First-principles data

Q: What does one-shot HSE06 on r2SCAN+rVV10 orbitals and geometries give for a free-standing (111) slab of monoclinic (P21/c) HfO₂ with 5 cation layers (surface loading of 3 H₂O for every 49 Å² of each face) (remark: this method missed its lab check; sensitive to the arrangement of H; the k-mesh can miss a band edge)?
A: The ionisation energy (from the bulk band edge, mean of both faces) is 7.41 eV.

Q: What does HSE06 on r2SCAN+rVV10 geometries give for a free-standing (1̄01) slab of monoclinic (P21/c) Hf₀.₅Zr₀.₅O₂ with 7 cation layers (Hf and Zr alternating from plane to plane, clean and uncapped) (remark: this method missed its lab check; the k-mesh can miss a band edge)?
A: The ionisation energy (from the bulk band edge, mean of both faces) is 7.37 eV.